Simulation summary

When Cs2 Ge1 Hg1 Se4 in I-42m, #121 (-1.2% uniaxial strain along [110]) is calculated with r²SCAN, the lowest optical phonon frequency at Γ (imaginary shown as negative) is 33.42 cm^-1, the average electronic part of the relative permittivity is 5.096 and the orientationally averaged refractive index in the long-wavelength limit is 2.257.
We ran GGA-PBEsol on NiPdZn2As2 in P-4m2 (+0.75% uniaxial strain along [100]) and found that its lowest optical phonon frequency at Γ (imaginary shown as negative) is 68.43 cm^-1.
We ran PBEsol0 on Pb3SnO6 in R-3 (at 6 GPa) and found that its lowest optical phonon frequency at Γ (imaginary shown as negative) is 52.20 cm^-1.
When Bi1 Br2 La1 O2 in P4mm, #99 is calculated with PET-OMAD-S (machine-learned potential) (remark: doubtful: it relaxed to a cell whose proportions differ from the given one's by over 8%), the lowest optical phonon frequency at Γ (imaginary shown as negative) is 50.40 cm^-1, the lattice thermal conductivity (κ_xx + κ_yy + κ_zz)/3 at 300 K is 2.861 W/m·K, the lattice thermal conductivity perpendicular to the c axis at 300 K is 4.034 W/m·K, the lattice thermal conductivity in the c direction at 300 K is 0.515 W/m·K and the direction-averaged lattice contribution to the thermal conductivity at 300 K with every element isotopically pure is 2.871 W/m·K.